Calculated properties

We ran optB88-vdW//rev-vdW-DF2 on the reaction Ir(EtCp)(cod)* → Ir(cod)* + (EtCp)* on Ir(111) precovered with 3.7 CO per nm² (1.61 nm² cell, cod: 1,5-cyclooctadiene) (remark: the same calculation in rev-vdW-DF2 missed its lab check on clean surfaces' barriers; the barrier may be too high, as the path starts above the reactants' lowest state; DFT didn't follow the whole path; it binds differently on the clean surface; the clean surface's value is doubtful) and found that its change in transition-state energy from the clean surface, with both energies relative to the gas is 0.07 eV.
When the reaction MoO2I2* + B* → MoO2I* + BI* on Mo(321) precovered with 16.2 B per nm² (1.11 nm² cell) is calculated with rev-vdW-DF2 (remark: this method missed its lab check on clean surfaces' barriers; the search may have missed a lower arrangement of the layer; the clean surface's value is doubtful), the change in transition-state energy from the clean surface, with both energies relative to the gas is 3.77 eV.
When the reaction SiH(CH3)3* → Si(CH3)3* + H* on Ru(0001) precovered with 11.8 F per nm² (1.02 nm² cell) is calculated with r²SCAN+rVV10//rev-vdW-DF2 (remark: the same calculation in rev-vdW-DF2 missed its lab check on clean surfaces' barriers; the barrier may be too high, as the path starts above the reactants' lowest state; the clean surface's value is doubtful), the change in transition-state energy from the clean surface, with both energies relative to the gas is 0.31 eV.
We ran RPBE//rev-vdW-DF2 on the reaction AlH3(N(CH3)3)* → AlH2(N(CH3)3)* + H* on Rh(111) precovered with 1.9 acac per nm² (1.57 nm² cell, acac: acetylacetonate) (remark: the clean surface's cell may differ in width; the top lies below the separated reactants or products) and found that its change in transition-state energy from the clean surface, with both energies relative to the gas is 0.64 eV.